crystal; space group; case; experiment; method; remark; result
orthorhombic Cu2HgTe2; Pmmn, orthorhombic; -; -; r2SCAN; doubtful; density of electronic states g(E) within roughly 0.2 eV on either side of the Fermi level 0.389 states/eV per atom
tetragonal Cs2TeO4; I4/mmm, tetragonal; -; -; PBEsol; -; m_e* 0.72 m_0
orthorhombic Li3BrI2; Imm2, orthorhombic; -; -; HSE06; -; calculated bandgap 5.3 eV
monoclinic Cs2Li2ThO4; C2/m, monoclinic; -; -; HSE06; -; Debye temperature (elastic) 238.3 K
Cu2SiSe3; Imm2; -; -; HISS; doubtful; calculated minimum vertical band gap 1.048 eV
chalcopyrite ZnSiP2; -; +2% biaxial strain in the (100) plane; unstrained ZnSiP2 (I-42d): smallest direct gap = 2.96 eV (298 K); PBEsol+D3(BJ); -; calculated minimum vertical band gap 1.306 eV
bcc SF6; Im-3m; -; -; rVV10; -; lowest zone-centre optic mode frequency (negative when imaginary) -42.06 cm^-1
orthorhombic InAl3N3P; Amm2, orthorhombic; -; -; PBEsol; -; ΔH_f -0.6 eV/atom